DFT results

Calculations on the Al-P pair (Al on Ru's site and P on Ru's site) in Ru (P63/mmc) (96-site supercell, 2.90 Å apart, on lattice sites 2.65 Å apart, sharing 2 host neighbours) with PBEsol on rescaled r2SCAN geometries (remark: the same calculation in r2SCAN missed its lab check on indium's pairs in Cu and Ag; the interaction reaches far, so further shells and periodic images may matter) yield an Eb (positive if bound) of 0.143 eV.
Calculations on the C_i-F_Mo defect pair (F off-center) in Mo (Im-3m) (108-site supercell, C–F distance 2.51 Å, no shared host neighbors, C coordinated by 5 Mo and F by 5 Mo) with PBEsol on rescaled r2SCAN geometries (remark: not checked against measurements; may include binding to the vacancy beside F; the interaction reaches far, so further shells and periodic images may matter) yield an Eb (positive if bound) of 1.536 eV.
With RPBE on r2SCAN+rVV10 geometries, we obtain for Cd adatom on free-standing 1L 1H-WSe2 with a WSe6 nanopore (one W and all six Se bonded to it absent) (remark: the same calculation in r2SCAN+rVV10 missed its lab check; the empty opening is metastable) an E_sheet + E_free atom − E_sheet+atom at the most stable site of 2.57 eV and an energy at the most stable site relative to an adatom on the pristine sheet of -2.72 eV.
Calculations on one hafnium atom on an unsupported 1T-HfS2 monolayer with two sulfur vacancies, one on each side, at the closest possible distance with HSE06+rVV10 on r2SCAN+rVV10 geometries (remark: the same calculation in r2SCAN+rVV10 missed its lab check; a site away from the opening is lower) yield an E_sheet + E_free atom − E_sheet+atom at the most stable site of 5.81 eV and an energy at the most stable site relative to an adatom on the pristine sheet of -1.13 eV.
Calculations on one cadmium atom on an unsupported 1H-phase MoTe2 monolayer with one tellurium vacancy on the upper side with r2SCAN+rVV10 (remark: this method missed its lab check) yield an E_sheet + E_free atom − E_sheet+atom at the most stable site of 1.50 eV, an energy at the penetration transition state, referenced to the free atom of 1.86 eV, a formation energy at the most stable site, referenced to bulk Cd of -0.18 eV, an ETS for penetration vs. bulk Cd of 3.19 eV, an energy at the most stable site relative to an adatom on the pristine sheet of -1.26 eV and a transition-state energy for passing through the sheet, relative to an adatom on the pristine sheet of 2.11 eV.
Calculations on single strontium adatom on suspended monolayer HfS2 (1T polytype) without defects with HSE06+rVV10 on r2SCAN+rVV10 geometries (remark: the same calculation in r2SCAN+rVV10 missed its lab check) yield an E_sheet + E_free atom − E_sheet+atom at the most stable site of 3.33 eV.
Calculations on the substitutional Ni-S pair (both on Cu sites) in Cu (Fm-3m) (108-site cell, d_pair = 4.40 Å, site-to-site distance 4.37 Å, 2 host neighbors in common) with PBEsol on rescaled r2SCAN geometries (remark: the same calculation in r2SCAN missed its lab check on indium's pairs in Cu and Ag) yield an Eb (positive if bound) of 0.012 eV.
Calculations on the substitutional-interstitial Cu-N pair (Cu on the Al site) in Al (Fm-3m) (108-site supercell, pair separation 3.38 Å, 2 common host neighbors, N coordinated by 4 Al) with PBEsol on rescaled r2SCAN geometries (remark: not checked against measurements; may not be converged with the k-mesh) yield an Eb (positive if bound) of 0.012 eV.
With rev-vdW-DF2 on r2SCAN+rVV10 geometries, we obtain for single gallium adatom on suspended monolayer SnS2 (1T polytype) without defects (remark: the same calculation in r2SCAN+rVV10 missed its lab check; a lower state that displaces an atom of the sheet isn't counted) an E_sheet + E_free atom − E_sheet+atom at the most stable site of 2.41 eV.
With RPBE on rescaled r2SCAN geometries, we obtain for the defect complex of Si_Al with off-centre O_Ni in intermetallic NiAl (Pm-3m) (CsCl-type structure, 108-site supercell) (remark: not checked against measurements; may include binding to the vacancy beside O) a binding energy (most stable structure identified, positive for attraction and negative for repulsion) of 0.057 eV.
Calculations on Ga adatom on free-standing O-doped 1H-TaS2 monolayer (one upper-face S replaced by O) with r2SCAN+rVV10 on rev-vdW-DF2 geometries (remark: this method missed its lab check; noisy, as this method makes the sheet falsely magnetic) yield an E_sheet + E_free atom − E_sheet+atom at the most stable site of 3.28 eV, an energy at the penetration transition state, referenced to the free atom of 1.18 eV, an energy at the most stable site relative to an adatom on the pristine sheet of -0.22 eV and a transition-state energy for passing through the sheet, relative to an adatom on the pristine sheet of 4.24 eV.
Calculations on one cadmium atom on an unsupported 1T-ZrS2 monolayer with two sulfur vacancies, one on each side, at the closest possible distance with rev-vdW-DF2 on r2SCAN+rVV10 geometries (remark: the same calculation in r2SCAN+rVV10 missed its lab check; the empty opening is metastable) yield an E_sheet + E_free atom − E_sheet+atom at the most stable site of 0.95 eV, an energy at the penetration transition state, referenced to the free atom of 0.60 eV, an energy at the most stable site relative to an adatom on the pristine sheet of -0.76 eV and a transition-state energy for passing through the sheet, relative to an adatom on the pristine sheet of 0.79 eV.
Calculations on one hydrogen atom on free-standing monolayer hexagonal BN with a four-atom pore made by removing one B and its three neighbours with rev-vdW-DF2 on r2SCAN+rVV10 geometries (remark: barely checked against measurements) yield an atomic binding energy at the strongest binding site (free-atom reference, exothermic positive) of 1.68 eV, an E(adsorbed) − E(sheet) − ½E(H2), deepest site of 0.74 eV and an energy relative to an adatom on the pristine sheet, at its deepest site of -1.61 eV.
Calculations on one Si atom on free-standing monolayer 1H-WS2 with two S vacancies, one in each face and as close as they can be with HSE06-D3(BJ) on r2SCAN+rVV10 geometries (remark: barely checked against measurements) yield an atomic binding energy at the strongest binding site (free-atom reference, exothermic positive) of 4.46 eV and an energy relative to an adatom on the pristine sheet, at its deepest site of -3.00 eV.
Calculations on a single Zr atom on free-standing 1H-MoS2 monolayer with a double O_S substitution at one S column with RPBE on r2SCAN+rVV10 geometries (remark: the same calculation in r2SCAN+rVV10 missed its lab check; a lower state that displaces an atom of the sheet isn't counted) yield an E_sheet + E_free atom − E_sheet+atom at the most stable site of 3.52 eV and an energy at the most stable site relative to an adatom on the pristine sheet of -1.00 eV.
Calculations on the substitutional-interstitial Ru-O pair (Ru on the Co site) in Co (Fm-3m) (108-site supercell, 3.97 Å separation, 1 shared host neighbour, O coordinated by 6 Co, parallel moments) with RPBE on rescaled r2SCAN geometries (remark: not checked against measurements) yield an Eb (positive if bound) of -0.015 eV.
With r2SCAN+rVV10, we obtain for one Ga atom on free-standing monolayer h-BN with a 21.8° tilt boundary of pentagons and heptagons, with N-N bonds (remark: this method missed its lab check) an E_sheet + E_free atom − E_sheet+atom at the most stable site of 0.95 eV, an energy at the penetration transition state, referenced to the free atom of 1.64 eV, a formation energy at the most stable site, referenced to bulk Ga of 2.08 eV, an ETS for penetration vs. bulk Ga of 4.67 eV, an energy at the most stable site relative to an adatom on the pristine sheet of -0.63 eV and a transition-state energy for passing through the sheet, relative to an adatom on the pristine sheet of 1.96 eV.
Calculations on one O atom on free-standing graphene with a Stone-Wales defect with r2SCAN+rVV10 (remark: barely checked against measurements) yield an atomic binding energy at the strongest binding site (free-atom reference, exothermic positive) of 3.39 eV, an E(adsorbed) − E(sheet) − ½E(O2), deepest site of -0.59 eV and an energy relative to an adatom on the pristine sheet, at its deepest site of -1.60 eV.
Calculations on single gallium adatom on suspended monolayer PtS2 (1T polytype) without defects with HSE06+rVV10 on r2SCAN+rVV10 geometries (remark: the same calculation in r2SCAN+rVV10 missed its lab check; at its deepest site the atom has taken the place of one Pt, which it pushed off) yield an E_sheet + E_free atom − E_sheet+atom at the most stable site of 2.88 eV.
With r2SCAN+rVV10, we obtain for one cadmium adatom on unsupported graphene with a 555–777 reconstructed divacancy (remark: this method missed its lab check) an E_sheet + E_free atom − E_sheet+atom at the most stable site of 0.19 eV, an energy at the penetration transition state, referenced to the free atom of 6.74 eV, a formation energy at the most stable site, referenced to bulk Cd of 1.14 eV, an ETS for penetration vs. bulk Cd of 8.06 eV, an energy at the most stable site relative to an adatom on the pristine sheet of -0.01 eV and a transition-state energy for passing through the sheet, relative to an adatom on the pristine sheet of 6.91 eV.
Calculations on single Br atom on free-standing graphene, divacancy with 4 rim C → O substitutions with HSE06-D3(BJ) on r2SCAN+rVV10 geometries (remark: barely checked against measurements) yield an atomic binding energy at the strongest binding site (free-atom reference, exothermic positive) of 1.18 eV, an E(adsorbed) − E(sheet) − ½E(Br2), deepest site of -0.03 eV and an energy relative to an adatom on the pristine sheet, at its deepest site of -0.60 eV.
With rev-vdW-DF2 on r2SCAN+rVV10 geometries, we obtain for one K atom on a free-standing 1H-MoTe2 sheet with an isolated Mo vacancy (remark: the same calculation in r2SCAN+rVV10 missed its lab check) an E_sheet + E_free atom − E_sheet+atom at the most stable site of 2.13 eV, an energy at the penetration transition state, referenced to the free atom of 0.48 eV, an energy at the most stable site relative to an adatom on the pristine sheet of -0.93 eV and a transition-state energy for passing through the sheet, relative to an adatom on the pristine sheet of 1.68 eV.
Calculations on single Ga atom on freestanding 1H-WSe2 monolayer with two adjacent Se vacancies in the top Se layer with RPBE on r2SCAN+rVV10 geometries (remark: the same calculation in r2SCAN+rVV10 missed its lab check) yield an E_sheet + E_free atom − E_sheet+atom at the most stable site of 1.33 eV, an energy at the penetration transition state, referenced to the free atom of 1.82 eV, an energy at the most stable site relative to an adatom on the pristine sheet of -0.86 eV and a transition-state energy for passing through the sheet, relative to an adatom on the pristine sheet of 2.29 eV.
Calculations on one Ca atom on free-standing monolayer 1H-MoTe2 with two Te vacancies, one in each face and as close as they can be with rev-vdW-DF2 on r2SCAN+rVV10 geometries (remark: the same calculation in r2SCAN+rVV10 missed its lab check) yield an E_sheet + E_free atom − E_sheet+atom at the most stable site of 2.97 eV, an energy at the penetration transition state, referenced to the free atom of -1.71 eV, an energy at the most stable site relative to an adatom on the pristine sheet of -2.01 eV and a transition-state energy for passing through the sheet, relative to an adatom on the pristine sheet of -0.76 eV.